Calculated properties

Compound & Space group & Case & Functional & Compression modulus [GPa] & observed \\
\hline
UAgGa & P63/mmc & - & SevenNet-0 (machine-learned potential) & 67 & - \\
NbAs6O12 & R-3 & - & SevenNet-l3i5 (machine-learned potential) & 4 & - \\
CaZnSi & P-6m2 & - & DFT (LDA) & 62 & - \\
C18H10Cl2O2Se2 & P21/c & - & rVV10 & 15 & - \\
AgFe2Ni4Pt & P4/mmm & - & MACE-MPA-0 (machine-learned potential) & 186 & - \\
BiNbTi & P4/nmm & - & PET-OMat-S (machine-learned potential) & 115 & - \\
CsGe2H6K & Pm & constrained to the RbKGe2H6 lattice & DFT-PBEsol & 18 & - \\
GaSb (gallium antimonide) & F-43m & constrained to the InSb lattice & PET-OMat-S (machine-learned potential) & 16 & unstrained GaSb (phase not stated): bulk modulus 56.4 GPa (298 K, cubic, from single-crystal elastic constants) \\